First-principles data

ωB97M(2)//PBE0-D3(BJ) predicts that the gas-phase reaction Ir(EtCp)(cod) + HF → IrF(cod) + EtCpH (cod: 1,5-cyclooctadiene) (remark: not checked against measurements; the saddle lies below the separated products; the barrier from the reactants' complex may be much higher) has a one-step barrier height in enthalpy at 298 K with respect to the free reactants of 116.9 kJ/mol.

transition-state theory on rev-vdW-DF2//r2SCAN+rVV10 predicts that the reaction O-H* + Ru(tmm)(CO)3 → O-Ru(CO)3(tmm·H)* (Ru(tmm)(CO)3 = tricarbonyl(trimethylenemethane)ruthenium) at a full inhibitor layer of acetic acid (bound by AcOH + OH* → C2H3O2* + H2O; 3.4 per nm²), less one molecule per cell, on amorphous SiO2 with 4.1×10¹⁴ OH/cm² (1.45 nm² supercell, gas pressure 10 Pa) (remark: not checked against measurements; one patch of a glass that a learned potential made; the slab has a lower form; with estimated vibrations) has an Arrhenius activation energy referenced to the adsorbed state at 250 °C of 1.23 eV, a log10 of the first-order rate constant for reaction of the adsorbed species, in s⁻¹, at 250 °C of 0.6, a log10(k_−1/s⁻¹) for the reverse step at 250 °C of 3.7 and a base-10 logarithm of the per-site forward rate in s⁻¹ at 250 °C, assuming no reverse reaction of -8.8.

HISS predicts that a dangling bond on a Si atom bound to one other Si and two O atoms in the vicinity of the SiO2 interface on (110) Si0.75Ge0.25 pseudomorphic to Si (1.4 Å into the amorphous SiO2 from interface 1, total charge 0, reaction: Si-H → bare Si + H in a nearby bond) (remark: one path at one site in one model; the bonds that change differ from those named; a lower spin state wasn't relaxed; the same calculation in HSE06 missed its lab check) has a forward activation energy of 3.37 eV and a reverse activation energy of 0.72 eV.

TASK gives cuprostibite (dicopper antimonide) (remark: not checked against measurements) a specific Sharvin conductance, (001) plane of 0.555 ×10¹⁵ S/m², a specific Sharvin conductance, (100) plane of 0.689 ×10¹⁵ S/m², a specific Sharvin conductance, (110) plane of 0.676 ×10¹⁵ S/m², a specific Sharvin conductance, (101) plane of 0.643 ×10¹⁵ S/m², a specific Sharvin conductance, (111) plane of 0.650 ×10¹⁵ S/m² and a ⟨G/A⟩ in the ballistic limit, averaged over all plane normals of 0.639 ×10¹⁵ S/m².

RPBE on rescaled r2SCAN geometries gives a free-standing 1.09 nm diameter [100] nanowire of NiSi (Pnma) (40 atoms per repeat, as Ni20Si20, 300 K, current along the wire) (remark: not checked against measurements; partly reconstructed from the ideal cut) a ballistic conductance for a Fermi level shift of -0.2 eV of 3.22 G₀, a ballistic conductance for a Fermi level shift of -0.1 eV of 3.84 G₀, a ballistic conductance for a Fermi level shift of +0.1 eV of 4.13 G₀ and a ballistic conductance for a Fermi level shift of +0.2 eV of 3.78 G₀.

HISS predicts that an O vacancy with two H inside, in amorphous InGaZnO (cation ratio In:Ga:Zn = 2:1:1) (site-averaged value) (remark: a learned potential made the glass; not checked against measurements) has a lowest saddle-point energy relative to the initial site for one H hop between metals, q = 0 of 0.60 eV and a lowest energy barrier for converting two metal-bonded hydrogen atoms into one metal-bonded hydrogen and a hydroxyl group in a single hop (charge state 0) of 1.21 eV.

ωB97M-V//ωB97X-D3(BJ) predicts that the gas-phase ion-pair formation e⁻ + Ru(CO)3(CNMe) → Ru(CO)2(CNMe)⁻ + CO⁺ + e⁻ (CNMe: methyl isocyanide) (remark: not checked against measurements) has a thermochemical onset at 0 K of 14.88 eV.

rev-vdW-DF2//r2SCAN+rVV10 predicts that Mo(CO)6 adsorbed on a full inhibitor layer of acetic acid (bound by AcOH → C2H3O2* + ½ H2; 7.4 per nm²) on bare W(110) (1.48 nm² cell) (remark: not checked against measurements) has an energy change on adsorption of the intact molecule (negative if bound) of -0.31 eV.

HSE06 on r2SCAN+rVV10 geometries gives brookite-phase TiO2 with 5 of the Ti sites in 8 formula units occupied by Ge (one SQS supercell, lattice and ions fully relaxed) (remark: the same calculation in r2SCAN+rVV10 missed its lab check; these methods wrongly put other TiO2 phases below rutile; the brookite cell's phonons weren't tested) an energy with the rutile phase taken as zero of 59.6 meV per formula unit.

ωB97M-V//ωB97X-D3(BJ) predicts that the gas-phase dissociation ZrF4(AsH3)⁺ (in loosely held pieces) → ZrF4⁺ + AsH3 (remark: not checked against measurements) has a ΔE of dissociation at 0 K of 4.54 eV.

harmonic transition-state theory on rev-vdW-DF2 predicts that Al(C2H5)3* + RuCl4* → Al(C2H5)3Cl* + RuCl3* on RuAl(100) (Al termination) (remark: this method missed its lab check on barriers; a pose with a barely broken bond is lower; a bond is so stretched that an adsorbate may be little more than its pieces; close to its periodic image, so may depend on the cell's size; only an estimate, as no saddle converged) has a base-10 logarithm of the per-site reverse rate constant in s⁻¹ at 300 °C and unit coverages of 8.2.

rev-vdW-DF2 predicts that the reaction (CH3)3CNH* → (CH3)3CN* + H* on Mo(110) (remark: not checked against measurements) has a reaction energy with each species adsorbed separately of -1.12 eV.